Within HSE06, a C substitutional on O neighboring Li in an interstitial position in m-hafnia (charge 0, spin 1/2, on the O site with 4 Hf at a mean 2.20 Å, about C1 symmetry, nucleus: O with 4 Hf at 2.16 to 2.28 Å, 2.64 Å from the atom with the most spin) is found to have an isotropic ¹⁷O hyperfine coupling a of -11.8 MHz, an axial ¹⁷O hyperfine coupling b (A∥ = a + 2b) of -5.36 MHz, a net spin on the atom (in its Voronoi cell) of 0.032 electrons, a net s spin on the atom (in its PAW sphere) of 0.002 electrons and a net p spin on the atom (in its PAW sphere) of 0.024 electrons.